harmonic transition-state theory on RPBE//rev-vdW-DF2 predicts that the reaction Ru(EtCp)(dmpd)* → Ru(cyclo[C(CH2CH2)CHCHCHCH])(dmpd)* + H* on Ru(10-11) (dmpd: 2,4-dimethylpentadienyl) (remark: the reactant is unbound in this method, so this means little) has a log10 k_fwd (s⁻¹) at 200 °C of 0.1, a log10 k_fwd (s⁻¹) at 300 °C of 2.2 and a log10 k_fwd (s⁻¹) at 400 °C of 3.7. harmonic transition-state theory on r2SCAN+rVV10//rev-vdW-DF2 predicts that the reaction CHC(O)CC(C)O* → CC(O)CC(C)O* + H* on Mo(321) (remark: the same calculation in rev-vdW-DF2 missed its lab check on barriers) has a log10 k_fwd (s⁻¹) at 200 °C of 5.0, a log10 k_fwd (s⁻¹) at 300 °C of 6.4, a log10 k_fwd (s⁻¹) at 400 °C of 7.5 and a log10 of the reverse rate constant in s⁻¹ at 300 °C, per site at unit coverages of 5.3.